Calculated properties

Task: estimate the r2SCAN meta-GGA result for interstitial O next to interstitial O in InGaZnO4 in P2/m (with its cations ordered, net spin 1 μB at charge +1 and 0 μB at charge 0) (remark: one charge is never the lowest (negative U); the pair isn't bound at some charges; one charge would lose its carrier to a band; such values missed their lab check).
Answer: reorganisation energy λ for q = 0, starting at the q = +1 equilibrium geometry 1.19 eV

Task: estimate the HISS result for a B atom occupying a Si lattice site paired with an O atom occupying a N lattice site in beta-Si₃N₄ (3-coordinate N site, mean N–Si bond length 1.74 Å, spin-only moments 1 μB (charge -1) and 0 μB (charge -2), charge -2 in a higher-lying local minimum) (remark: one charge is never the lowest (negative U); the pair isn't bound at some charges; such values missed their lab check).
Answer: reorganisation energy λ for q = -1, starting at the q = -2 equilibrium geometry 1.88 eV, HR factor, q = -1, starting at the q = -2 geometry 31, ħω_eff, charge state q = -1, along the -1/-2 configuration coordinate 57 meV, reorganisation energy λ for q = -2, starting at the q = -1 equilibrium geometry 1.43 eV, HR factor, q = -2, starting at the q = -1 geometry 20 and ħω_eff, charge state q = -2, along the -1/-2 configuration coordinate 65 meV

Task: estimate the DD-r2SCAN result for a Sb atom occupying an Y lattice site in cubic Y₂O₃ in Ia3̄ (6-coordinate Y site, mean Y–O bond length 2.28 Å, spin-only moments 0 μB (charge 0) and 1 μB (charge -1), charge 0 in a higher-lying local minimum) (remark: one charge is never the lowest (negative U); such values missed their lab check).
Answer: reorganisation energy λ for q = 0, starting at the q = -1 equilibrium geometry 2.04 eV and reorganisation energy λ for q = -1, starting at the q = 0 equilibrium geometry 1.86 eV

Task: estimate the r2SCAN meta-GGA result for Ge on Al's site in α-Al2O3 in R-3c (net spin 0 μB at charge +1 and 1 μB at charge 0) (remark: one charge is never the lowest (negative U); from an extrapolated curve; such values missed their lab check).
Answer: reorganisation energy λ for q = 0, starting at the q = +1 equilibrium geometry 1.98 eV and HR factor, q = 0, starting at the q = +1 geometry 30

Task: estimate the HSE06 hybrid DFT result for a La atom occupying a Zr lattice site in monoclinic ZrO₂ in P2₁/c (μ_tot(q = +2) = 3 μB, μ_tot(q = +1) = 2 μB) (remark: the same atoms are lower as another defect; from an extrapolated curve; such values missed their lab check).
Answer: reorganisation energy λ for q = +2, starting at the q = +1 equilibrium geometry 1.07 eV and HR factor, q = +2, starting at the q = +1 geometry 27

Q: What does HSE06 hybrid DFT give for a C atom occupying an O lattice site paired with a Sn atom occupying a Hf lattice site in monoclinic HfO₂ (4-fold Hf-coordinated O site, mean distance 2.20 Å, total magnetic moment 1 μB for q = -1 and 0 μB for q = -2) (remark: one charge is never the lowest (negative U); such values missed their lab check)?
A: The reorganisation energy λ for q = -1, starting at the q = -2 equilibrium geometry is 0.97 eV, the HR factor, q = -1, starting at the q = -2 geometry is 26, the ħω_eff, charge state q = -1, along the -1/-2 configuration coordinate is 31 meV, the reorganisation energy λ for q = -2, starting at the q = -1 equilibrium geometry is 0.99 eV, the HR factor, q = -2, starting at the q = -1 geometry is 25 and the ħω_eff, charge state q = -2, along the -1/-2 configuration coordinate is 32 meV.

Task: estimate the HSE06 hybrid DFT result for a Cd atom occupying a Ge lattice site in rutile GeO₂ in P4₂/mnm (μ_tot(q = -1) = 1 μB, μ_tot(q = -2) = 0 μB) (remark: such values missed their lab check).
Answer: reorganisation energy λ for q = -1, starting at the q = -2 equilibrium geometry 0.73 eV, HR factor, q = -1, starting at the q = -2 geometry 10, ħω_eff, charge state q = -1, along the -1/-2 configuration coordinate 61 meV, reorganisation energy λ for q = -2, starting at the q = -1 equilibrium geometry 0.78 eV, HR factor, q = -2, starting at the q = -1 geometry 11 and ħω_eff, charge state q = -2, along the -1/-2 configuration coordinate 64 meV

Task: estimate the HISS result for an As atom occupying a Si lattice site paired with a Cl atom occupying a C lattice site in 4H-SiC (hk configuration, Si(h) and C(k) sites, total magnetic moment 1 μ_B for q = +3 and 0 μ_B for q = +2) (remark: the pair isn't bound at some charges; such values missed their lab check).
Answer: reorganisation energy λ for q = +3, starting at the q = +2 equilibrium geometry 0.59 eV, HR factor, q = +3, starting at the q = +2 geometry 19, ħω_eff, charge state q = +3, along the +3/+2 configuration coordinate 28 meV, reorganisation energy λ for q = +2, starting at the q = +3 equilibrium geometry 0.57 eV, HR factor, q = +2, starting at the q = +3 geometry 14 and ħω_eff, charge state q = +2, along the +3/+2 configuration coordinate 37 meV

Task: estimate the HSE06 hybrid DFT result for a Hg atom occupying a Ti lattice site in rutile (TiO₂) (μ_tot(q = +1) = 1 μB, μ_tot(q = 0) = 0 μB) (remark: one charge is never the lowest (negative U); depends on the cell's size; such values missed their lab check).
Answer: reorganisation energy λ for q = +1, starting at the q = 0 equilibrium geometry 0.87 eV, HR factor, q = +1, starting at the q = 0 geometry 21, ħω_eff, charge state q = +1, along the +1/0 configuration coordinate 33 meV, reorganisation energy λ for q = 0, starting at the q = +1 equilibrium geometry 0.94 eV, HR factor, q = 0, starting at the q = +1 geometry 23 and ħω_eff, charge state q = 0, along the +1/0 configuration coordinate 33 meV

Q: What does r2SCAN meta-GGA give for substitutional Pd in diamond (C) (μ_tot(q = -1) = 3 μB, μ_tot(q = -2) = 2 μB) (remark: one charge would lose its carrier to a band; such values missed their lab check)?
A: The reorganisation energy λ for q = -1, starting at the q = -2 equilibrium geometry is 0.18 eV, the HR factor, q = -1, starting at the q = -2 geometry is 5.5, the ħω_eff, charge state q = -1, along the -1/-2 configuration coordinate is 33 meV, the reorganisation energy λ for q = -2, starting at the q = -1 equilibrium geometry is 0.12 eV, the HR factor, q = -2, starting at the q = -1 geometry is 3.7 and the ħω_eff, charge state q = -2, along the -1/-2 configuration coordinate is 31 meV.

Q: What does HSE06 hybrid DFT give for a Se-on-Zn antisite in cubic ZnSe (μ_tot(q = 0) = 0 μB, μ_tot(q = -1) = 1 μB) (remark: such values missed their lab check)?
A: The reorganisation energy λ for q = 0, starting at the q = -1 equilibrium geometry is 1.01 eV.

Q: What does DD-r2SCAN give for substitutional As paired with a native Si interstitial in diamond cubic Si (μ_tot(q = 0) = 1 μB, μ_tot(q = -1) = 0 μB) (remark: it has rearranged away from the named sites; such values missed their lab check)?
A: The reorganisation energy λ for q = 0, starting at the q = -1 equilibrium geometry is 0.12 eV and the reorganisation energy λ for q = -1, starting at the q = 0 equilibrium geometry is 0.12 eV.

Q: What does r2SCAN meta-GGA give for a Hf atom occupying a Ga lattice site paired with a vacancy on the Ga sublattice in β-Ga₂O₃ in C2/m (at Ga sites with 4 O neighbors (average 1.84 Å) and 4 O neighbors (average 1.84 Å), spin moment 2 μB in the +2 charge state and 1 μB in the +1 charge state) (remark: the spin is unsure; one charge is never the lowest (negative U); the pair isn't bound at some charges; such values missed their lab check)?
A: The reorganisation energy λ for q = +1, starting at the q = +2 equilibrium geometry is 2.19 eV.

Q: What does HISS give for a N interstitial in HfZrO₄ in Pc (μ_tot(q = -1) = 0 μB, μ_tot(q = -2) = 1 μB) (remark: one charge is never the lowest (negative U); from an extrapolated curve; such values missed their lab check)?
A: The reorganisation energy λ for q = -2, starting at the q = -1 equilibrium geometry is 3.31 eV and the HR factor, q = -2, starting at the q = -1 geometry is 69.

Q: What does DD-r2SCAN give for a Ti atom occupying a Ga lattice site in 3C-GaP (μ_tot(q = 0) = 1 μB, μ_tot(q = -1) = 2 μB) (remark: such values missed their lab check)?
A: The reorganisation energy λ for q = 0, starting at the q = -1 equilibrium geometry is 0.10 eV, the HR factor, q = 0, starting at the q = -1 geometry is 3.5, the ħω_eff, charge state q = 0, along the 0/-1 configuration coordinate is 24 meV, the reorganisation energy λ for q = -1, starting at the q = 0 equilibrium geometry is 0.10 eV, the HR factor, q = -1, starting at the q = 0 geometry is 3.4 and the ħω_eff, charge state q = -1, along the 0/-1 configuration coordinate is 25 meV.

Task: estimate the HSE06 hybrid DFT result for C on Si's site next to interstitial H in zinc-blende SiGe in F-43m (an ordered alloy, net spin 1 μB at charge 0 and 0 μB at charge -1, in a metastable form at charge -1) (remark: the same atoms are lower as another defect; such values missed their lab check).
Answer: reorganisation energy λ for q = 0, starting at the q = -1 equilibrium geometry 0.22 eV, HR factor, q = 0, starting at the q = -1 geometry 15, ħω_eff, charge state q = 0, along the 0/-1 configuration coordinate 15 meV, reorganisation energy λ for q = -1, starting at the q = 0 equilibrium geometry 0.15 eV, HR factor, q = -1, starting at the q = 0 geometry 11 and ħω_eff, charge state q = -1, along the 0/-1 configuration coordinate 14 meV